Simulation summary

CaPtO3 (Cmcm) was studied in r²SCAN, where its modulus of elasticity in shear equals 81 GPa and its elastic modulus equals 209 GPa.
HfIr2 (No. 141) was studied in r2SCAN+rVV10, where its majority-minus-minority spin polarisation of the current equals 0.00 %, its root-mean-square band velocity at EF equals 5.20 10⁵ m/s, its minimum directional plasma frequency equals 2.85 eV, its resistivity–mean free path product equals 11.4 10⁻¹⁶ Ω m², its minimum ρλ over the transport axes equals 8.6 10⁻¹⁶ Ω m² and its resistivity scaling figure of merit ρ0 × λ (worst axis) equals 32.3 10⁻¹⁶ Ω m².